The etch step (*O)3Si(OH) + HF(g) → (*O)3SiF + H2O(g) (HF replacing OH) on amorphous SiO2 with 1.4 × 10¹⁴ free OH groups/cm² (scission of the 1.62 Å bond at the Si with starting Si-O bonds of 1.62, 1.64, 1.64 and 1.66 Å, in-plane cell area 1.45 nm²) was studied in r²SCAN+rVV10 (remark: one patch of a glass that a learned potential made; one site of one small amorphous model; other bonds change too; the surface is metastable, as it has a lower form), where its E_HOMO − E_vac of the slab (after the step, any gaseous product desorbed) equals -8.04 eV, its vacuum-aligned lowest unoccupied level of the product slab, free of gaseous products equals -2.21 eV and its Δμ per cell along the outward normal (final minus initial surface, any gaseous product removed) equals -0.01 e Å.